At the r2SCAN level, the (10-1) Ca8 O16 Sn1 Zn7 surface (space group Cm) shows a γ_surf of 0.8 J/m^2.
According to r2SCAN+rVV10, the (001) As1 In1 S1 surface (space group Pnma) has a γ_surf of 0.2 J/m^2.